formula, space group, method, remark, result
Mg6SSe2Te3, #6, PBEsol, -, hole conductivity effective mass (directional harmonic mean) 0.676 m0; G_VRH 13.42 GPa; polycrystalline Young's modulus (Hill) 36.37 GPa; Γ-point frequency of the computational cell's topmost phonon branch 327.9 1/cm; Poisson's ratio (Voigt–Reuss–Hill average) 0.355; isotropic aggregate VP 4.161 km s⁻¹
In3Ga2AlP2As4, P1, r²SCAN, -, hole conductivity effective mass (directional harmonic mean) 0.218 m0; Γ-point frequency of the computational cell's topmost phonon branch 392.3 1/cm; energy relative to the composition-weighted average of Ga5AlP2As4 and In5AlP2As4 in their R3 forms 9.752 meV/atom
MgCd4Se5, #160, PBEsol, -, hole conductivity effective mass (directional harmonic mean) 0.214 m0; G_VRH 15.30 GPa; polycrystalline Young's modulus (Hill) 41.73 GPa; elastic stiffness constant C11 76.58 GPa; elastic stiffness constant C12 40.93 GPa
LiIrAs2O6, #146, r2SCAN+rVV10, doubtful, hole conductivity effective mass (directional harmonic mean) 2.719 m0
Fr2LuAgI2Br4, #139, r²SCAN, -, hole conductivity effective mass (directional harmonic mean) 0.594 m0; Γ-point frequency of the computational cell's topmost phonon branch 168.7 1/cm
Zn4Se3Te, #160, LDA, -, hole conductivity effective mass (directional harmonic mean) 0.216 m0; G_VRH 29.66 GPa; polycrystalline Young's modulus (Hill) 77.41 GPa; elastic stiffness constant C11 112.5 GPa; elastic stiffness constant C12 45.67 GPa
SrCdO2, #166, mBJ, doubtful, hole conductivity effective mass (directional harmonic mean) 1.164 m0
Cs2Rb2CdP2, #166, PBEsol, -, hole conductivity effective mass (directional harmonic mean) 1.208 m0; G_VRH 6.54 GPa; polycrystalline Young's modulus (Hill) 17.15 GPa; elastic stiffness constant C11 24.97 GPa; elastic stiffness constant C12 9.47 GPa
YLuNbAsO8, #119, TASK, doubtful, hole conductivity effective mass (directional harmonic mean) 6.146 m0
Ba2AlNbO6, #225, HSE06, doubtful, hole conductivity effective mass (directional harmonic mean) 1.201 m0
GaAl2BSb4, #6, optPBE-vdW, doubtful: the gap is so narrow that the bands may be inverted, hole conductivity effective mass (directional harmonic mean) 0.072 m0
Sr6SnGeO2, Fm-3m, HSE06, doubtful: the gap is so narrow that the bands may be inverted, hole conductivity effective mass (directional harmonic mean) 0.051 m0
Cd2Hg2ZnTe5, #8, r²SCAN, -, hole conductivity effective mass (directional harmonic mean) 0.125 m0
Ti3N4, #12, PBEsol, doubtful: the gap is so narrow that the bands may be inverted, hole conductivity effective mass (directional harmonic mean) 0.485 m0
Cu3In2AlO6, C2/m, PBEsol, doubtful, hole conductivity effective mass (directional harmonic mean) 6.118 m0
BaO3, #41, r2SCAN+D3(BJ), -, hole conductivity effective mass (directional harmonic mean) 2.399 m0